{"formula": "I atom transfer from adsorbed Al(CH2CHCH2)I to the Al-terminated Ni2Al3(10-11) surface, leaving Al(CH2CHCH2)*", "xc": "r2SCAN+rVV10//rev-vdW-DF2", "remark": "this method puts whole depositions too far uphill", "reaction energy (each species adsorbed separately) [eV]": -0.01}
{"formula": "anatase (titanium(IV) oxide)", "case": "Cu dopant on a Ti site, net spin moment: 4 μB for charge +1, 3 μB for charge 0", "xc": "HISS + one-dimensional multiphonon theory with HSE06 coupling", "remark": "the same atoms are lower as another defect; a real capture probably passes through an excited state; the host also self-traps holes; such values missed their lab check badly, and real capture can be far faster", "direct multiphonon capture cross-section at 300 K (hole capture at charge 0) [cm²]": 8.5e-15}